Computed values

r²SCAN run on 2H-silicon carbide (P6_3mc), neutral Si-on-C antisite, 36-atom supercell at +1.5% equibiaxial strain parallel to (0001), C-rich growth conditions (remark: doubtful: it includes the strain energy of another functional's geometry) finished: defect formation energy = 4.47 eV
LDA run on HfZrSe2Te2 (P3m1), neutral H interstitial, 24-atom cell, from the pure elements (remark: doubtful: it includes the strain energy of another functional's geometry) finished: defect formation energy = 0.46 eV
PBEsol run on CdHgTe2 (P3m1), neutral Te vacancy (next to 1 Cd and 3 Hg), 36-atom cell, from the pure elements finished: defect formation energy = 2.13 eV
PET-OMat-S (machine-learned potential) run on Hf4N3 (R3m), neutral Hf vacancy (site 1 of 4), 28-atom cell, Hf-rich finished: defect formation energy = 3.05 eV
PBEsol run on Nb5Se4 (I4/m), neutral Nb monovacancy (12-fold site), Se-rich limit, 27-atom supercell finished: defect formation energy = 0.54 eV
PBEsol run on ordered Ta0.5Nb0.5P (Cm), neutral P monovacancy (site 4 of 6), relative to the pure elements, supercell of 36 atoms finished: defect formation energy = 4.51 eV
PET-OMat-S+D3(BJ) (machine-learned potential) run on ordered In0.5Ga0.5Se (P-6m2), neutral In monovacancy, relative to the pure elements, supercell of 32 atoms finished: defect formation energy = 2.28 eV
LDA run on KNa5S6 (Amm2), neutral Na-on-S antisite (site 1 of 2), 36-atom cell, from the pure elements (remark: doubtful) finished: defect formation energy = 0.21 eV
PBEsol run on TaScGe2Te2 (P4mm), neutral Te-on-Ge antisite, relative to the pure elements, supercell of 24 atoms finished: defect formation energy = 0.77 eV
r²SCAN run on TiBeB (P-6m2), neutral Ti monovacancy, relative to the pure elements, supercell of 24 atoms (remark: doubtful: it includes the strain energy of another functional's geometry) finished: defect formation energy = 5.83 eV
LDA run on Mo3TaS6Te2 (P-6m2), neutral Ta-on-Mo antisite (next to 6 Te), relative to the pure elements, supercell of 36 atoms (remark: doubtful: it includes the strain energy of another functional's geometry) finished: defect formation energy = 0.02 eV
SevenNet-l3i5 (machine-learned potential) run on HfPtSi (Pnma), neutral Pt vacancy, 24-atom cell, from the pure elements finished: defect formation energy = 2.53 eV
PBE run on Bi3Rb2 (Fmmm), neutral Rb monovacancy (10-fold site), Bi-rich limit, 30-atom supercell finished: defect formation energy = 0.95 eV
MACE-MPA-0 (machine-learned potential) run on Al2BiLaO6 (I-42m), neutral Al monovacancy, relative to the pure elements, supercell of 40 atoms finished: defect formation energy = 8.91 eV
PBE run on TiCdPAs (R3m), neutral Ti monovacancy, +1% biaxial strain in the (0001) plane of the ordered structure, 32-atom supercell, referenced to the pure elements (remark: doubtful: it includes the strain energy of another functional's geometry) finished: defect formation energy = 2.21 eV
PBEsol run on potassium bromide (Pm-3m), neutral K monovacancy, K-rich limit, 32-atom supercell finished: defect formation energy = 4.04 eV
PBE run on beta-ZrSi (Cmcm), neutral H interstitial, 24-atom cell, Si-rich (remark: doubtful: it includes the strain energy of another functional's geometry) finished: defect formation energy = 0.19 eV
PBE run on ordered Sn0.25Si0.25Ge0.5 (P1), neutral Si-on-Ge antisite (site 4 of 4), relative to the pure elements, supercell of 32 atoms finished: defect formation energy = 0.09 eV
PBE+D3(BJ) run on BiSb5S4Te5 (P1), neutral Sb monovacancy (site 3 of 5), relative to the pure elements, supercell of 30 atoms finished: defect formation energy = 1.74 eV
optB86b-vdW run on scandium niobate (Pmc2_1), neutral Sc monovacancy, relative to the pure elements, supercell of 24 atoms (remark: doubtful: it includes the strain energy of another functional's geometry) finished: defect formation energy = 13.90 eV
MACE-MPA-0 (machine-learned potential) run on ZrTiSi4 (Amm2), neutral Si vacancy (site 4 of 4), 30-atom cell, from the pure elements finished: defect formation energy = 1.88 eV
PBE run on Os2CsO6 (I4_1/amd), neutral O monovacancy, relative to the pure elements, supercell of 36 atoms (remark: doubtful: it includes the strain energy of another functional's geometry) finished: defect formation energy = 2.81 eV
PBEsol run on CoRh (P-6m2), neutral Co monovacancy, 36-atom supercell at +2% equibiaxial strain parallel to (0001), Co-rich growth conditions finished: defect formation energy = 1.85 eV
PET-OMat-S (machine-learned potential) run on bismuth indate (R32), neutral In monovacancy, relative to the pure elements, supercell of 30 atoms finished: defect formation energy = 4.77 eV
rev-vdW-DF2 run on Ge5Si2C (P3m1), neutral C monovacancy, relative to the pure elements, supercell of 32 atoms finished: defect formation energy = -2.27 eV
PBE run on Zn2SSe (R3m), neutral Zn vacancy (next to 3 S and 1 Se), 28-atom cell, from the pure elements (remark: doubtful: it includes the strain energy of another functional's geometry) finished: defect formation energy = 3.41 eV
PET-OMat-S (machine-learned potential) run on InScSi2O7 (C2), neutral Li interstitial, relative to the pure elements, supercell of 33 atoms finished: defect formation energy = -0.48 eV
PBEsol run on ordered AlSb0.75As0.25 (P-43m), neutral O interstitial, relative to the pure elements, supercell of 32 atoms finished: defect formation energy = -1.94 eV
LDA run on ScCdAlO4 (R3m), neutral Cd-on-Sc antisite, 28-atom cell, from the pure elements (remark: doubtful: it includes the strain energy of another functional's geometry) finished: defect formation energy = 8.15 eV
SevenNet-l3i5 (machine-learned potential) run on Ti3Sr2BaO9 (P4/mmm), neutral Sr monovacancy, relative to the pure elements, supercell of 30 atoms (remark: doubtful: the cell's symmetry or starting geometry may have kept it from a lower structure) finished: defect formation energy = 8.45 eV
PBEsol run on In2Cu2S3Se (C2), neutral Se-on-S antisite (site 2 of 2), relative to the pure elements, supercell of 32 atoms finished: defect formation energy = 0.26 eV
LDA run on C15 Mo2Zr (Fd-3m), neutral Zr monovacancy, Mo-rich limit, 24-atom supercell (remark: doubtful: it includes the strain energy of another functional's geometry) finished: defect formation energy = 5.72 eV